Calculated properties

Calculations on TiN (Fm$\bar{3}$m) (at the lattice parameters of ZrN) with DFT (PBE) yield a bulk modulus of 80 GPa. As measured, unstrained TiN (rock-salt, Fm-3m) has a bulk modulus of 318 GPa.